First-principles data

With DD-r2SCANH, we obtain for zincblende MgO a calculated Eg of 7.3 eV. In experiments on MgO (phase not stated), the band gap is 7.8 eV (bulk value, approximate). With r2SCAN+rVV10, we obtain for tetragonal ScZrBi (I4/mmm) a compression modulus of 82 GPa. Calculations on Zr5Ge3 (P63/mcm) with r2SCAN, for the best-conducting or the mean polarisation (remark: above a zero of ε1 at 1.20 eV that is too damped to count) yield a lowest plasmon energy for the electric field along the most conductive direction or averaged over directions of 17.59 eV. With HSE06 with independent particles, at long wavelengths, we obtain for zircon (ZrSiO4) a static birefringence Δn (HSE06, IPA) of 0.059 and a HSE06 independent-particle refractive index in the long-wavelength limit of 1.86. Experimentally, ZrSiO4 (I41/amd) has a size of the birefringence of 0.055 (zircon, single crystal, visible) and a refractive index of 1.96 (zircon).